Simulation summary

intermetallic CaMn3Al9 (#12); DFT (r2SCAN); crystallographic density Dx 3.57 g/cc; decomposition energy ΔEd (compound minus competing phases) 3 meV per atom; E_coh 3.66 eV/atom; electronic density of states at the Fermi level N(EF) 0.39 per eV per atom
Tl2PdBr4 (P4/mmm); r²SCAN+rVV10; crystallographic density Dx 5.95 g/cc; decomposition energy ΔEd (compound minus competing phases) 11 meV per atom; E_coh 2.87 eV/atom
HfP2S6 (#43); DFT (r2SCAN); crystallographic density Dx 2.89 g/cc; decomposition energy ΔEd (compound minus competing phases) -34 meV per atom; E_coh 4.22 eV/atom
vanadium iron silicide (V2FeSi) (#40); DFT (r2SCAN); crystallographic density Dx 6.40 g/cc; decomposition energy ΔEd (compound minus competing phases) 49 meV per atom; electronic density of states at the Fermi level N(EF) 0.67 per eV per atom